According to rev-vdW-DF2, the band of the antisymmetric deformation of CH3 bonded to N (mixed with the antisymmetric deformation of CH3 bonded to Si; 4 modes per cell) at the reacting site after the step O-H* + SiMe2(NMe2)2 → O-SiMe2(NMe2)* + HNMe2 on hydroxylated α-Al2O3(0001) surface with 15.3 bridging OH groups per nm² (1.4 nm² supercell) (remark: such values missed their lab check in r2SCAN+rVV10; the product may have lower forms) has an ω_harm (intensity-weighted mean) of 1449 1/cm. At the r²SCAN+rVV10 level, the band of the antisymmetric deformation of CH3 bonded to three Ru (the higher in wavenumber of 2 such; one mode per cell) at the reacting site before the step Me* + H* → CH4 (earlier: CH4 dissociates at a bond to H) on clean Ru(0001) (1.0 nm² supercell) (remark: such values missed their lab check in r2SCAN+rVV10) shows a harm. freq. of 1349 1/cm and a harmonic wavenumber after deuteration (H → D) of 978 1/cm. According to PBEsol at r²SCAN's lattice, interstitial N in 4H-SiC (P63mc) (4H polytype, charge +1, C1 but nearly Cs symmetry, local vibrational mode: the 2nd highest of 3, mostly of atoms other than the defect's N) (remark: may lie within the host's longitudinal optical band) has a harm. freq. of 974 1/cm. According to ωB97X-D3(BJ), gaseous Zr(O)H2 (name: dihydridooxozirconium) has a harmonic vibrational frequency of mode 1 of 6 (ascending order) of 392 1/cm, a harmonic vibrational frequency of mode 2 of 6 (ascending order) of 502 1/cm, a harmonic vibrational frequency of mode 3 of 6 (ascending order) of 607 1/cm, a harmonic vibrational frequency of mode 4 of 6 (ascending order) of 1010 1/cm, a harmonic vibrational frequency of mode 5 of 6 (ascending order) of 1609 1/cm and a harmonic vibrational frequency of mode 6 of 6 (ascending order) of 1652 1/cm. At the RPBE at r²SCAN's lattice level, the complex formed by substitutional Mg on the Si site and substitutional C on the Si site in α-quartz SiO2 (charge -2, C1 symmetry, local vibrational mode: the 2nd highest of 4, mostly of atoms other than the defect's C, in a phonon gap) (remark: its lab check passed, but had no case like this) shows a harm. freq. of 942 1/cm. According to DFT (r2SCAN), C on Si's site in beta-Si3N4 (P63/m) (charge -2, C1 symmetry, local vibrational mode: the highest of 2 found about its light atoms, mainly a stretch of N-C, in a phonon gap) (remark: its lab check passed, but had no case like this; the defect has a further local mode, which wasn't calculated) has a harm. freq. of 821 1/cm, a harmonic frequency with ¹³C substituted for ¹²C at the defect C atom of 817 1/cm and a harmonic LVM frequency for ¹⁵N instead of ¹⁴N at one nitrogen located 1.53 Å from the defect carbon of 813 1/cm. According to r²SCAN+rVV10, the band of the symmetric Hf-O stretch of OH bonded to two Hf (mixed with the symmetric Hf-O stretch of O bonded to two Hf; skeletal bend at Hf bonded to two Cl and three O; one mode per cell) at the reacting site before the step (O)2HfCl2* + H2O → (O)2HfCl(OH)* + HCl (earlier: HfCl4 binds at O-H and loses Cl as HCl, then the grafted group loses Cl as HCl to another O-H) on hydroxylated monoclinic HfO2(-111), with 2.3 terminal OH and 2.3 bridging OH per nm² (1.3 nm² cell) (remark: such values missed their lab check in r2SCAN+rVV10; less sure, as it couples to atoms that were held) has a harm. freq. of 475 1/cm and a harmonic wavenumber after deuteration (H → D) of 470 1/cm. At the HSE06 at r²SCAN's lattice level, the complex formed by an interstitial H atom and an interstitial F atom in monoclinic ZrO2 (charge +1, C1 symmetry, local vibrational mode: the highest of 2, mainly a stretch of O-H) shows a harm. freq. of 3640 1/cm. According to DFT (PBEsol), the band of the rock of SiH3 bonded to Ge (2 modes per cell) at the reacting site after the step SiH4(g) → SiH3* + H* (at the two atoms of one dimer (bare Ge and bare Ge)) on Si(001)-(2×1) slab with the remaining surface sites passivated by hydrogen (2.4 nm² supercell) (remark: the product may have lower forms) has an ω_harm (intensity-weighted mean) of 478 1/cm. At the rev-vdW-DF2 level, the band of the antisymmetric deformation of CH3 bonded to Si (6 modes per cell) at the reacting site after the step C-H* + SiMe3(NMe2) → C-SiMe3* + HNMe2 on diamond(111), with one H on each top C atom (0.9 nm² cell) (remark: the product may have lower forms) shows an ω_harm (intensity-weighted mean) of 1416 1/cm. At the HSE06 at r²SCAN's lattice level, the complex formed by substitutional Zn on the Ga site and substitutional C on the O site in β-Ga2O3 (charge +3, at a 4-fold site of Ga and a 3-fold site of O, C1 symmetry, local vibrational mode: the 3rd highest of 3, mostly of atoms other than the defect's C) (remark: its lab check passed, but had no case like this) shows a harm. freq. of 1105 1/cm. According to HSE06 at r²SCAN's lattice, an interstitial C atom in zinc blende SiGe (F-43m, No. 216) (an ordered alloy, charge +1, C2v symmetry, local vibrational mode: the 2nd highest of 4, mainly a stretch of Ge-C) has a harmonic mode frequency ω (64-site supercell, Brillouin zone sampled at one point) of 725 1/cm. At the PBEsol at r²SCAN's lattice level, the complex formed by an interstitial H atom and a Si antisite on the Hf site in hafnon (HfSiO4) (charge -1, C1 symmetry, local vibrational mode: the 3rd highest of 4, mostly of atoms other than the defect's H and Si, in a phonon gap) (remark: its lab check passed, but had no case like this) shows a harm. freq. of 818 1/cm. At the ωB97X-D3(BJ) level, gaseous MoFCl⁻ (sextet, anion of: chlorofluoromolybdenum) shows a harmonic vibrational frequency of mode 1 of 4 (ascending order) of 79 1/cm, a harmonic vibrational frequency of mode 2 of 4 (ascending order) of 81 1/cm, a harmonic vibrational frequency of mode 3 of 4 (ascending order) of 284 1/cm and a harmonic vibrational frequency of mode 4 of 4 (ascending order) of 474 1/cm. At the DFT (PBEsol) level, the band of the scissor of NH2 bonded to Al (3 modes per cell) at the reacting site before the step N-H* + Hf(NEtMe)4 → N-Hf(NEtMe)3* + HNEtMe on (10-10) surface of AlN with one NH2 group bonded to each outermost aluminum and one hydrogen atom to each outermost nitrogen (0.9 nm² supercell) shows an ω_harm (intensity-weighted mean) of 1494 1/cm. According to ωB97X-D3(BJ), gaseous HfCl2 (name: hafnium dichloride) has a harmonic vibrational frequency of mode 1 of 3 (ascending order) of 24 1/cm, a harmonic vibrational frequency of mode 2 of 3 (ascending order) of 369 1/cm and a harmonic vibrational frequency of mode 3 of 3 (ascending order) of 389 1/cm. At the PBEsol at r²SCAN's lattice level, the complex formed by an interstitial H atom and substitutional Mn on the Ga site in alpha-GaN (charge 0, C3v symmetry, local vibrational mode: the highest of 3, mainly a stretch of N-H) shows a harm. freq. of 3220 1/cm. According to DFT (r2SCAN), the complex formed by substitutional Ta on the W site and substitutional N on the Se site in 2H-WSe2 (2H polytype, at the measured lattice, charge -1, Cs symmetry, local vibrational mode: the 3rd highest of 4) has a harm. freq. of 552 1/cm and a ν̃_harm (¹⁴N → ¹⁵N at the defect's N) of 533 1/cm. According to ωB97X-D3(BJ), gaseous PbBr3⁺ (singlet, rearranged, cation of: lead tribromide) has a harmonic vibrational frequency of mode 1 of 6 (ascending order) of 41 1/cm, a harmonic vibrational frequency of mode 2 of 6 (ascending order) of 49 1/cm, a harmonic vibrational frequency of mode 3 of 6 (ascending order) of 82 1/cm, a harmonic vibrational frequency of mode 4 of 6 (ascending order) of 104 1/cm, a harmonic vibrational frequency of mode 5 of 6 (ascending order) of 261 1/cm and a harmonic vibrational frequency of mode 6 of 6 (ascending order) of 346 1/cm. According to ωB97X-D3(BJ), gaseous GeFCl2⁻ (singlet, anion of: dichlorofluorogermyl radical) has a harmonic vibrational frequency of mode 1 of 6 (ascending order) of 124 1/cm, a harmonic vibrational frequency of mode 2 of 6 (ascending order) of 174 1/cm, a harmonic vibrational frequency of mode 3 of 6 (ascending order) of 203 1/cm, a harmonic vibrational frequency of mode 4 of 6 (ascending order) of 297 1/cm, a harmonic vibrational frequency of mode 5 of 6 (ascending order) of 326 1/cm and a harmonic vibrational frequency of mode 6 of 6 (ascending order) of 582 1/cm. At the DFT (r2SCAN) level, the complex formed by an interstitial H atom and a missing Mg atom in B1 MgO (charge -1, C4v symmetry, local vibrational mode: the 2nd highest of 2, a bend or wag of H across its bond to O, 2-fold degenerate) shows a harm. freq. of 850 1/cm and a harmonic vibrational frequency ω calculated with the smaller number of displacements used for comparing DFT functionals of 852 1/cm. According to ωB97X-D3(BJ), gaseous SnBrI2⁻ (singlet, anion of: bromodiiodotin) has a harmonic vibrational frequency of mode 1 of 6 (ascending order) of 49 1/cm, a harmonic vibrational frequency of mode 2 of 6 (ascending order) of 56 1/cm, a harmonic vibrational frequency of mode 3 of 6 (ascending order) of 71 1/cm, a harmonic vibrational frequency of mode 4 of 6 (ascending order) of 174 1/cm, a harmonic vibrational frequency of mode 5 of 6 (ascending order) of 180 1/cm and a harmonic vibrational frequency of mode 6 of 6 (ascending order) of 214 1/cm. At the HSE06 at r²SCAN's lattice level, N on O's site next to a vacancy of O in bixbyite In2O3 (Ia-3) (charge +1, C1 symmetry, local vibrational mode: the only one) (remark: its lab check passed, but had no case like this) shows a harm. freq. of 688 1/cm. According to DFT (r2SCAN), the complex formed by an interstitial H atom and substitutional C on the O site in hafnium zirconium oxide (HfZrO4) (Pc, No. 7) (polar orthorhombic phase, Hf and Zr in alternate (001) planes, charge +1, at a 3-fold site of O, C1 symmetry, local vibrational mode: the 2nd highest of 4, a bend or wag of H across its bond to C) (remark: the structure may be metastable in r2SCAN) has a harm. freq. of 1249 1/cm, a harmonic LVM frequency ω after D-for-H substitution at the defect of 930 1/cm, a harmonic frequency with ¹³C substituted for ¹²C at the defect C atom of 1247 1/cm and an ω_harm (¹⁶O→¹⁸O, one O at 1.55 Å from defect C) of 1246 1/cm.